Computed values

Calculations on CuCr5Se8 (F-43m) with MACE-MPA-0 (machine-learned potential) yield a bulk modulus of 68 GPa. With r2SCAN meta-GGA, we obtain for CuMn2NbO6 (R3) a bulk modulus of 122 GPa. Calculations on MgZrAu (P-62m) with SevenNet-l3i5 (machine-learned potential) yield a bulk modulus of 98 GPa. Calculations on SiGe (Pnnm) with DFT (PBEsol) yield a bulk modulus of 82 GPa. Calculations on Cu3Pt2Co (Pmmm) with DFT (PBEsol) yield a bulk modulus of 213 GPa. With r2SCAN meta-GGA, we obtain for Ni2Co2GeSi (P4mm) (at the lattice parameters of Pt2Ni2GeSi) a bulk modulus of 99 GPa. With PET-OMAD-S (machine-learned potential), we obtain for Zn2WTi5 (I4/mmm) (remark: doubtful: the cell is unstable against strain in DFT) a bulk modulus of 122 GPa. With MACE-MPA-0 (machine-learned potential), we obtain for NiHfGeSi (P4/nmm) a bulk modulus of 125 GPa. Calculations on ordered InAs0.2Sb0.8 (I-4) with SevenNet-0+D3(BJ) (machine-learned potential) yield a bulk modulus of 43 GPa. Calculations on In2CaSe4 (P-42m) with HSE06 hybrid DFT yield a bulk modulus of 27 GPa. Calculations on Ag2CaI4 (C2/m) with PET-OMAD-S (machine-learned potential) yield a bulk modulus of 16 GPa. With DFT (PBEsol), we obtain for BaSiO3 (R-3m) a bulk modulus of 147 GPa. Calculations on Co5Rh4 (I4/mmm) with PET-OMat-S (machine-learned potential) yield a bulk modulus of 108 GPa. Calculations on GaGeS3 (P-31m) with rev-vdW-DF2 yield a bulk modulus of 37 GPa. Calculations on In2TlCsCl4 (P2/m) (at the lattice parameters of RbTlIn2Cl4) with PET-OMat-S (machine-learned potential) yield a bulk modulus of 20 GPa. Calculations on CuAu3 (Pmmn) with DFT (PBEsol) yield a bulk modulus of 171 GPa. With PBEsol+D3, we obtain for Sn2HgMgP4 (I-4) a bulk modulus of 72 GPa. Calculations on Cu3PdMg2 (R-3m) with EAM (force field) yield a bulk modulus of 106 GPa. Calculations on NiAs-type NbS (P63/mmc) (relaxed from the NiAs structure type) with DFT-LDA yield a bulk modulus of 209 GPa. Calculations on Cu7Co (P2/m) with EAM (force field) yield a bulk modulus of 135 GPa. Calculations on MgBa5 (P-62m) with r2SCAN meta-GGA yield a bulk modulus of 8 GPa. With PET-OMat-S (machine-learned potential), we obtain for Li5PSe (P4/mmm) a bulk modulus of 40 GPa. Calculations on PbCuSr (P63/mmc) with DFT (PBEsol) yield a bulk modulus of 37 GPa. With DFT (PBEsol), we obtain for InYCO (R-3m) a bulk modulus of 136 GPa. With DFT (PBEsol), we obtain for La2SbTe (Cmme) a bulk modulus of 60 GPa. With r2SCAN meta-GGA, we obtain for ordered ReSi0.5Ge0.5 (P21) a bulk modulus of 245 GPa. With PET-OMat-S (machine-learned potential), we obtain for NiMoNb2 (Fm-3m) a bulk modulus of 183 GPa. Calculations on KGa6 (Pm-3m) with HSE06 hybrid DFT yield a bulk modulus of 34 GPa. Calculations on Be3MgSeTe3 (R3m) with PET-MAD-S 1.6+D3(BJ) (machine-learned potential) yield a bulk modulus of 54 GPa. With DFT (PBEsol), we obtain for VBaO3 (P21/m) (at the lattice parameters of SrVO3) a bulk modulus of 109 GPa. Calculations on In2Ni2Mg3 (R-3m) with HSE06 hybrid DFT yield a bulk modulus of 74 GPa. With MACE-MPA-0 (machine-learned potential), we obtain for BiRuBa2O6 (Fm-3m) (remark: not the ground state) a bulk modulus of 124 GPa.